crystal	case	functional	remark	In 1s BE shift (initial state only) vs. mean In BE of the defect-free film [eV]	initial-state In 1s core-level binding energy shift relative to the same atom in the defect-free structure [eV]
amorphous mixed oxide of indium, gallium and zinc in the atomic proportions 10:1:1	In atom (bonded to 5 O; 2.76 Å from the defect) at interstitial H (charge -1; as H on metal; nearest metals In at 1.8 Å, Zn at 2.2 Å, In at 2.8 Å, In at 3.2 Å and In at 3.2 Å)	DFT-r2SCAN	not checked against measurements; a learned potential made the glass; usually not the lowest form at this charge; includes a lasting rearrangement of the glass; without the cell's charged background, about 0.2 eV higher per unit of positive charge; with the core hole its sign may differ	0.19	0.01
amorphous In-Ga-O with In:Ga = 2:1	In atom (bonded to 6 O; to 7 O without the defect; 2.37 Å from the defect) at an O vacancy (charge +2; the missing O was bonded to 2 In and 2 Ga; nearest metals Ga at 2.3 Å, Ga at 2.3 Å, In at 2.4 Å, In at 2.4 Å and In at 3.6 Å)	DFT-r2SCAN	not checked against measurements; a learned potential made the glass; without the cell's charged background, about 0.2 eV higher per unit of positive charge; with the core hole its sign may differ	0.00	0.03
amorphous In-Zn-O with In:Zn = 2:1	In atom (with a share of the trapped electrons; neighbours O at 2.05, 2.08 and 2.14 Å; nearest metal In at 2.78 Å; 5.04 Å from the defect) at interstitial H (charge -1; as a hydroxyl; nearest metals Zn at 2.4 Å, In at 2.5 Å, Zn at 2.8 Å, Zn at 2.8 Å and Zn at 2.9 Å)	DFT-r2SCAN	not checked against measurements; a learned potential made the glass; it may ionize in a larger cell; metals trap two of the electrons, and in HSE06 such forms are almost never as stable as charge +1; includes a lasting rearrangement of the glass; without the cell's charged background, about 0.2 eV higher per unit of positive charge; with the core hole its sign may differ	0.45	-0.19
amorphous In-Zn-O with In:Zn = 1:1	In atom (bonded to 4 O; 3.73 Å from the defect) at interstitial H (charge -1; as H on metal; nearest metals In at 1.8 Å, In at 2.7 Å, Zn at 2.9 Å, In at 2.9 Å and Zn at 3.5 Å)	DFT-r2SCAN	not checked against measurements; a learned potential made the glass; the structure isn't a minimum in HSE06; usually not the lowest form at this charge; without the cell's charged background, about 0.2 eV higher per unit of positive charge; with the core hole its sign may differ	0.02	0.02
amorphous In-Ga-Zn oxide (In:Ga:Zn = 3:2:1)	In atom (bonded to 6 O; 3.79 Å from the defect) at interstitial H (charge +1; as a hydroxyl; nearest metals Ga at 2.5 Å, In at 2.6 Å, In at 2.7 Å, In at 2.8 Å and In at 2.8 Å)	DFT-r2SCAN	not checked against measurements; a learned potential made the glass; without the cell's charged background, about 0.2 eV higher per unit of positive charge; with the core hole its sign may differ	0.08	0.07
amorphous mixed oxide of indium, gallium and zinc in the atomic proportions 2:3:1	In atom (bonded to 6 O; 2.65 Å from the defect) at interstitial H (charge -1; as a hydroxyl; nearest metals Zn at 2.3 Å, Ga at 2.5 Å, In at 2.7 Å, In at 3.0 Å and Ga at 3.1 Å)	DFT-r2SCAN	not checked against measurements; a learned potential made the glass; it may ionize in a larger cell; metals trap two of the electrons, and in HSE06 such forms are almost never as stable as charge +1; includes a lasting rearrangement of the glass; without the cell's charged background, about 0.2 eV higher per unit of positive charge; with the core hole its sign may differ	-0.28	-0.13
amorphous InGaZnO4 of low density (5.53 g/cm³)	In atom (bonded to 5 O; 3.81 Å from the defect) at an O vacancy with one H 4.3 Å away (charge +1; as H on metal; the missing O was bonded to 3 Ga and 1 Zn; the metals nearest to the vacant site are Ga at 2.1 Å, Zn at 2.2 Å, Ga at 2.4 Å, Ga at 2.5 Å and Ga at 3.1 Å)	DFT-r2SCAN	not checked against measurements; a learned potential made the glass; the structure isn't a minimum in HSE06; without the cell's charged background, about 0.2 eV higher per unit of positive charge; with the core hole its sign may differ	-0.04	0.02
amorphous In-Zn-O with In:Zn = 1:5	In atom (bonded to 6 O; 3.87 Å from the defect) at interstitial H (charge -1; as H on metal; nearest metals Zn at 1.6 Å, Zn at 1.8 Å, Zn at 2.2 Å, Zn at 3.3 Å and Zn at 3.3 Å)	DFT-r2SCAN	not checked against measurements; a learned potential made the glass; usually not the lowest form at this charge; includes a lasting rearrangement of the glass; without the cell's charged background, about 0.2 eV higher per unit of positive charge; with the core hole its sign may differ	-0.54	0.00
amorphous In-Zn-O with In:Zn = 1:3	In atom (bonded to 6 O; to 4 O without the defect; 2.59 Å from the defect) at interstitial H (charge +1; as a hydroxyl; nearest metals Zn at 2.3 Å, Zn at 2.5 Å, In at 2.6 Å, In at 2.9 Å and Zn at 2.9 Å)	DFT-r2SCAN	not checked against measurements; a learned potential made the glass; includes a lasting rearrangement of the glass; without the cell's charged background, about 0.2 eV higher per unit of positive charge; with the core hole its sign may differ	-0.38	-0.40
amorphous In2O3	In atom (neighbours O at 2.06, 2.08, 2.09, 2.20 and 2.29 Å; nearest metal In at 3.00 Å; 2.47 Å from the defect) at an O vacancy (charge +2; the missing O was bonded to 4 In; nearest metals In at 2.5 Å, In at 2.5 Å, In at 2.5 Å, In at 2.7 Å and In at 3.5 Å)	DFT-r2SCAN	not checked against measurements; a learned potential made the glass; without the cell's charged background, about 0.2 eV higher per unit of positive charge; with the core hole its sign may differ	0.10	0.47
amorphous In-Ga-O with In:Ga = 3:1	In atom (bonded to 6 O; 2.76 Å from the defect) at an O vacancy (charge +2; the missing O was bonded to 4 In; nearest metals In at 2.5 Å, In at 2.6 Å, In at 2.7 Å, In at 2.8 Å and Ga at 2.9 Å)	DFT-r2SCAN	not checked against measurements; a learned potential made the glass; without the cell's charged background, about 0.2 eV higher per unit of positive charge; with the core hole its sign may differ	0.29	0.32
amorphous In-Ga-Zn oxide (In:Ga:Zn = 3:1:1)	In atom (bonded to 5 O; to 6 O without the defect; 2.62 Å from the defect) at an O vacancy holding one H (charge +1; as H on metal; the missing O was bonded to 4 In; nearest metals In at 2.1 Å, In at 2.2 Å, In at 2.6 Å, In at 2.6 Å and In at 3.7 Å)	DFT-r2SCAN	not checked against measurements; a learned potential made the glass; without the cell's charged background, about 0.2 eV higher per unit of positive charge; with the core hole its sign may differ	0.29	0.35
amorphous In-Zn-O with In:Zn = 5:1	In atom (with a share of the trapped electrons; neighbours O at 2.15, 2.19, 2.25, 2.29 and 2.37 Å; nearest metal Zn at 2.88 Å; 2.88 Å from the defect) at interstitial H (charge -1; as a hydroxyl; nearest metals Zn at 2.5 Å, In at 2.7 Å, In at 2.9 Å, In at 2.9 Å and In at 3.1 Å)	DFT-r2SCAN	not checked against measurements; a learned potential made the glass; it may ionize in a larger cell; metals trap two of the electrons, and in HSE06 such forms are almost never as stable as charge +1; includes a lasting rearrangement of the glass; without the cell's charged background, about 0.2 eV higher per unit of positive charge; with the core hole its sign may differ	0.32	0.19
amorphous In-Ga oxide (In:Ga = 1:2)	In atom (bonded to 6 O; 2.46 Å from the defect) at an O vacancy holding two H (charge +2; as one H on metal and a hydroxyl; the missing O was bonded to 2 Ga; nearest metals Ga at 1.8 Å, Ga at 2.0 Å, Ga at 2.7 Å, In at 3.3 Å and In at 3.5 Å)	DFT-r2SCAN	not checked against measurements; a learned potential made the glass; without the cell's charged background, about 0.2 eV higher per unit of positive charge; with the core hole its sign may differ	-0.19	0.04
amorphous mixed oxide of indium, gallium and zinc in the atomic proportions 4:1:1	In atom (bonded to 5 O; 3.03 Å from the defect) at interstitial H (charge -1; as a hydroxyl; nearest metals Zn at 2.3 Å, In at 2.6 Å, In at 2.6 Å, Zn at 2.9 Å and In at 3.0 Å)	DFT-r2SCAN	not checked against measurements; a learned potential made the glass; it may ionize in a larger cell; metals trap two of the electrons, and in HSE06 such forms are almost never as stable as charge +1; without the cell's charged background, about 0.2 eV higher per unit of positive charge; with the core hole its sign may differ	-0.08	0.13
amorphous In-Ga-O with In:Ga = 1:1	In atom (bonded to 6 O; 2.92 Å from the defect) at interstitial H (charge +1; as a hydroxyl; nearest metals Ga at 2.4 Å, Ga at 2.7 Å, In at 2.8 Å, In at 2.8 Å and In at 2.8 Å)	DFT-r2SCAN	not checked against measurements; a learned potential made the glass; without the cell's charged background, about 0.2 eV higher per unit of positive charge; with the core hole its sign may differ	0.29	0.28
amorphous mixed oxide of indium, gallium and zinc in the atomic proportions 2:1:3	In atom (with a share of the trapped electrons; neighbours O at 2.21, 2.22, 2.23, 2.27 and 2.46 Å; nearest metal Ga at 3.02 Å; 5.73 Å from the defect) at an O vacancy holding one H (charge -1; as H on metal; the missing O was bonded to 2 In and 2 Zn; nearest metals Zn at 1.8 Å, Zn at 1.9 Å, In at 2.4 Å, In at 3.1 Å and Zn at 3.5 Å)	DFT-r2SCAN	not checked against measurements; a learned potential made the glass; the structure isn't a minimum in HSE06; it may ionize in a larger cell; metals trap two of the electrons, and in HSE06 such forms are almost never as stable as charge +1; without the cell's charged background, about 0.2 eV higher per unit of positive charge; with the core hole its sign may differ	0.24	-0.32
amorphous mixed oxide of indium, gallium and zinc in the atomic proportions 4:2:3	In atom (bonded to 4 O; to 5 O without the defect; 2.67 Å from the defect) at an O vacancy holding one H (charge -1; as H on metal; the missing O was bonded to 3 In and 1 Zn; nearest metals In at 2.0 Å, In at 2.0 Å, Zn at 2.3 Å, In at 2.7 Å and Zn at 3.2 Å)	DFT-r2SCAN	not checked against measurements; a learned potential made the glass; it may ionize in a larger cell; metals trap two of the electrons, and in HSE06 such forms are almost never as stable as charge +1; without the cell's charged background, about 0.2 eV higher per unit of positive charge; with the core hole its sign may differ	0.29	0.09
amorphous In-Ga-O with In:Ga = 1:5	In atom (bonded to 6 O; 3.42 Å from the defect) (the higher in shift of 2 such) at interstitial H (charge -1; as H on metal; nearest metals Ga at 1.6 Å, Ga at 2.9 Å, In at 3.4 Å, In at 3.4 Å and Ga at 3.5 Å)	DFT-r2SCAN	not checked against measurements; a learned potential made the glass; usually not the lowest form at this charge; without the cell's charged background, about 0.2 eV higher per unit of positive charge; with the core hole its sign may differ	0.10	0.07
amorphous mixed oxide of indium, gallium and zinc in the atomic proportions 5:1:3	In atom (bonded to 6 O; 3.94 Å from the defect) at an O vacancy with one H 3.0 Å away (charge -1; as H on metal; the missing O was bonded to 1 Ga and 2 Zn; the metals nearest to the vacant site are Ga at 1.6 Å, Zn at 1.7 Å, Zn at 2.0 Å, Zn at 3.0 Å and Zn at 3.2 Å)	DFT-r2SCAN	not checked against measurements; a learned potential made the glass; it may ionize in a larger cell; metals trap two of the electrons, and in HSE06 such forms are almost never as stable as charge +1; without the cell's charged background, about 0.2 eV higher per unit of positive charge; with the core hole its sign may differ	0.29	-0.05
amorphous mixed oxide of indium, gallium and zinc in the atomic proportions 1:4:1	In atom (bonded to 5 O and 1 H; to 6 O without the defect; 1.87 Å from the defect) at interstitial H (charge -1; as H on metal; nearest metals Zn at 1.8 Å, In at 1.9 Å, Ga at 2.9 Å, Zn at 2.9 Å and In at 3.1 Å)	DFT-r2SCAN	not checked against measurements; a learned potential made the glass; usually not the lowest form at this charge; without the cell's charged background, about 0.2 eV higher per unit of positive charge; with the core hole its sign may differ	-0.01	-0.29
amorphous In-Zn-O with In:Zn = 1:2	In atom (bonded to 5 O; 3.42 Å from the defect) at an O vacancy holding one H (charge +1; as H on metal; the missing O was bonded to 1 In and 3 Zn; nearest metals Zn at 1.9 Å, Zn at 1.9 Å, In at 2.4 Å, Zn at 2.8 Å and In at 3.0 Å)	DFT-r2SCAN	not checked against measurements; a learned potential made the glass; includes a lasting rearrangement of the glass; without the cell's charged background, about 0.2 eV higher per unit of positive charge; with the core hole its sign may differ	-0.06	0.01
amorphous mixed oxide of indium, gallium and zinc in the atomic proportions 5:1:6	In atom (bonded to 5 O; 3.53 Å from the defect) at an O vacancy with one H 3.7 Å away (charge -1; as H on metal; the missing O was bonded to 2 In and 2 Zn; the metals nearest to the vacant site are Zn at 1.8 Å, In at 2.0 Å, Zn at 2.3 Å, In at 2.7 Å and In at 3.4 Å)	DFT-r2SCAN	not checked against measurements; a learned potential made the glass; it may ionize in a larger cell; metals trap two of the electrons, and in HSE06 such forms are almost never as stable as charge +1; without the cell's charged background, about 0.2 eV higher per unit of positive charge; with the core hole its sign may differ	0.12	0.15
amorphous mixed oxide of indium, gallium and zinc in the atomic proportions 2:1:2	In atom (bonded to 5 O; to 4 O without the defect; 2.92 Å from the defect) at interstitial H (charge -1; as a hydroxyl; nearest metals Ga at 2.3 Å, Zn at 2.4 Å, In at 2.9 Å, Zn at 3.1 Å and In at 3.3 Å)	DFT-r2SCAN	not checked against measurements; a learned potential made the glass; the structure isn't a minimum in HSE06; metals trap two of the electrons, and in HSE06 such forms are almost never as stable as charge +1; includes a lasting rearrangement of the glass; without the cell's charged background, about 0.2 eV higher per unit of positive charge; with the core hole its sign may differ	0.05	0.38